Calculated properties

formula & symmetry & functional & result & lab value \\
\hline
Sr$_{2}$SbO$_{2}$(PO$_{4}$) & Cmc2$_{1}$, No. 36 & r²SCAN & density 4.39 g/cm^3; E$_{compound}$ − E$_{competing}$ phases 49 meV/atom; cohesive energy E$_{c}$ 5.37 eV atom⁻¹ & - \\
AlP & P$\bar{3}$m1, No. 164 & r2SCAN+rVV10 & density 2.28 g/cm^3; E$_{compound}$ − E$_{competing}$ phases 226 meV/atom; cohesive energy E$_{c}$ 4.15 eV atom⁻¹ & AlP (F-43m): cohesive energy = 198 kcal/mol; AlP (zincblende, F-43m): density = 2.38 g/cm³ \\
Ni5As4S2 & P-3m1 & r²SCAN & density 6.71 g/cm^3; E$_{compound}$ − E$_{competing}$ phases 62 meV/atom; cohesive energy E$_{c}$ 4.00 eV atom⁻¹; DOS(E$_{F}$) 0.42 per eV per atom & - \\
Co$_{2}$OsAl$_{3}$ & P$\bar{3}$m1, No. 164 & r²SCAN & density 8.88 g/cm^3; E$_{compound}$ − E$_{competing}$ phases 7 meV/atom; cohesive energy E$_{c}$ 5.23 eV atom⁻¹; DOS(E$_{F}$) 0.20 per eV per atom & - \\
Sc$_{3}$Ni$_{6}$Si$_{2}$ & Im$\bar{3}$m, No. 229 & r²SCAN & density 6.04 g/cm^3; E$_{compound}$ − E$_{competing}$ phases 16 meV/atom; cohesive energy E$_{c}$ 5.19 eV atom⁻¹; DOS(E$_{F}$) 0.38 per eV per atom & - \\
SrPtSiO$_{5}$ & C2/c, No. 15 & r²SCAN & density 6.57 g/cm^3; cohesive energy E$_{c}$ 5.50 eV atom⁻¹ & - \\
Sr$_{7}$SnN$_{6}$ & Pbcn, No. 60 & r²SCAN & density 4.92 g/cm^3; E$_{compound}$ − E$_{competing}$ phases 28 meV/atom; cohesive energy E$_{c}$ 3.87 eV atom⁻¹ & - \\
In7As5Te3 & Cc & r2SCAN+rVV10 & density 5.64 g/cm^3; E$_{compound}$ − E$_{competing}$ phases 4 meV/atom; cohesive energy E$_{c}$ 3.13 eV atom⁻¹ & - \\